Simulation summary

DFT (PBE) predicts that a nanosheet of NbSSe (remark: without LO-TO splitting) has a highest optical phonon frequency at Γ of 361 1/cm. PBE+D3 predicts that zinc-blende GaSb (+1.6% strain along the [001] axis, no transverse cell relaxation) has an energy relative to the unstrained structure of 1.691 meV/atom and a uniaxial normal stress (compression negative) of 1.196 GPa. DFT-LDA predicts that TaRuAlCo in Pmmm has an electronic density of states near the Fermi level (within about 0.2 eV) of 0.801 states/eV per atom, a Fermi-surface average of v_F of 2.895 10⁵ m/s, a spin polarization near E_F of 14.34 % and a maximum site-projected spin moment of 0.278 μB. DFT (PBE) gives ZnGeN2 in R3m (-0.8% biaxial strain parallel to (0001)) a lowest Γ-point phonon frequency excluding acoustic modes (imaginary reported as negative) of 126.4 1/cm. DFT (r2SCAN) gives La2Si2O7 in P21/m (+0.5% biaxial strain parallel to (001)) a calculated minimum direct band gap of 5.479 eV. DFT (PBE) predicts that CuBiOTe in P4/nmm (+0.5% biaxial strain parallel to (001)) has a volume of 20.2 Å3/atom. DFT (PBE) gives Ga4AlAs3Sb2 in Cm (+0.8% biaxial strain in the (001) plane) a volume of 26.4 Å3/atom. AM05 gives MoSiC2 in P3m1 an electronic density of states near the Fermi level (within about 0.2 eV) of 0.426 states/eV per atom.